Computed values

[r2SCAN ΔSCF on r2SCAN+rVV10 geometries] (1̄11)-oriented monoclinic ZrO₂ after surface hydroxylation (4.5 × 10¹⁴ OH/cm² in bridging sites), surface Zr atom (bonded to 6 O, and to Cl of the adsorbate; 1.3 Å below the adsorbate-free surface's top heavy atom) beside the adsorbed product of the step O-H* + AlMe2Cl → O-AlMeCl* + CH4, areal coverage of 0.75 per square nanometer (remark: its lab check passed, but had no case like this; its calibration, in a metal, may not carry over; the product may have lower forms; less sure for a transition metal in a compound): Zr 3d5/2 binding energy (referenced to the vacuum level of the adsorbate-free surface, calibrated to one measured line) = 186.52 eV